Computed values

## Mg5Zn2O7 (C2/m)
PBEsol results
remark: doubtful: it includes the strain energy of another functional's geometry
formation energy per atom: -2.46 eV/atom

## Hf2PtZn (P4mm)
PBE results
formation energy per atom: -0.58 eV/atom

## WSnS4 (P-3m1)
vdW-DF-cx results
formation energy per atom: -0.64 eV/atom

## Ag2TlCrF6 (P4/mnc)
PBE+U results
formation energy per atom: -2.09 eV/atom

## Pb5C4Ge (R3m)
optB88-vdW results
remark: doubtful: it includes the strain energy of another functional's geometry
formation energy per atom: 1.25 eV/atom

## LaLuAl2O6 (P4/mmm)
PBE results
formation energy per atom: -3.22 eV/atom

## Bi2Se3 (R-3m)
PET-OMat-S (machine-learned potential) results
formation energy per atom: 0.08 eV/atom
experiment: formation enthalpy -140.2 kJ/mol (298 K)

## Ti3V2N5 (Immm)
LAK results
remark: doubtful: it includes the strain energy of another functional's geometry
formation energy per atom: -1.51 eV/atom

## NiRh2 (Immm)
PBE results
remark: doubtful: it includes the strain energy of another functional's geometry
formation energy per atom: 0.05 eV/atom

## InGa3Sb4 (Pm)
PBEsol results
remark: doubtful: it includes the strain energy of another functional's geometry
formation energy per atom: -0.09 eV/atom

## Ti6GaSn (P-6m2)
SevenNet-l3i5 (machine-learned potential) results
formation energy per atom: -0.35 eV/atom

## Ba3Ni4Ge12Si4 (I4/mmm)
PBE results
formation energy per atom: -0.30 eV/atom

## Ta2AlN3 (P-6)
PBEsol results
formation energy per atom: -1.04 eV/atom

## CdPb4S5 (P-6m2)
PET-OMat-S (machine-learned potential) results
formation energy per atom: -0.45 eV/atom

## YNbCu2Si4 (P4mm)
PET-MAD-S 1.6 (machine-learned potential) results
formation energy per atom: -0.42 eV/atom

## Mo4PtNi3 (P4/mmm)
PBE results
remark: doubtful: it includes the strain energy of another functional's geometry
formation energy per atom: -0.06 eV/atom

## MgZn3S4 (P3m1)
PET-MAD-S 1.6+D3(BJ) (machine-learned potential) results
formation energy per atom: -1.21 eV/atom

## Bi2Sb4Se6Te3, sheet
PBE results
formation energy per atom: -0.23 eV/atom

## Sr2SnTiO6 (Pmm2)
LAK results
remark: doubtful: it includes the strain energy of another functional's geometry
formation energy per atom: -3.02 eV/atom

## Ni4GeSi3 (R3)
MACE-MPA-0 (machine-learned potential) results
formation energy per atom: -0.38 eV/atom

## TlMnW2O8 (P2/c)
PBE+U results
formation energy per atom: -1.98 eV/atom

## Zn2Cl3Br (P3m1)
PET-OMat-S+D3(BJ) (machine-learned potential) results
formation energy per atom: -1.26 eV/atom

## Ba2HfTiSe6 (Pmm2)
PET-MAD-S 1.6 (machine-learned potential) results
formation energy per atom: -1.78 eV/atom

## CuSe (P4/nmm)
MACE-MPA-0 (machine-learned potential) results
remark: doubtful: it includes the strain energy of another functional's geometry
formation energy per atom: -0.06 eV/atom
experiment: CuSe (P63/mmc): formation enthalpy -39.5 kJ/mol, or -0.205 eV/atom (298 K)

## cubic PbZrO3 (Pm-3m)
LDA results
formation energy per atom: -2.78 eV/atom

## Ru2Ge3 (I4/mmm)
PBE results
formation energy per atom: -0.04 eV/atom

## FeSe (Fm-3m)
PET-OMat-S (machine-learned potential) results
remark: not the ground state; doubtful: it includes the strain energy of another functional's geometry
formation energy per atom: 0.08 eV/atom
experiment: FeSe (P4/nmm): formation enthalpy -69 kJ/mol (298 K)

## Sn2Si2CGe3 (Cmm2)
LDA results
formation energy per atom: 0.26 eV/atom

## TaSnSe4 (P-3m1)
LDA results
remark: doubtful: it includes the strain energy of another functional's geometry
formation energy per atom: -0.52 eV/atom

## SnZnS2 (Pm)
LDA results
formation energy per atom: -0.62 eV/atom

## ZrSn3Te8 (R-3m)
LDA results
formation energy per atom: -0.26 eV/atom

## Ag9Sn5 (P3m1)
PBEsol results
formation energy per atom: 0.09 eV/atom